Calculated properties

Q: What does r2SCAN+rVV10 give for the Pt(111)/w-ZnO(0001)/Pt(111) capacitor in short circuit (sharp-interface monodomain model, 8 cation planes numbered from tail to head of P, Pt (fcc, Fm-3m) strained to the film's in-plane cell) (remark: not checked against measurements)?
A: The density of states at the Fermi level in cation plane 7 is 0.011 per eV per cation and the density of states at the Fermi level in cation plane 8 is 0.045 per eV per cation.